formula; symmetry; system; functional; remark; result
ScGe2SbSe5; P3m1; isolated sheet, 2-layer; DFT-LDA; doubtful; work function 4.33 eV
SnHfSi2O8; Immm; -; DFT (PBE); -; computed E_g 2.37 eV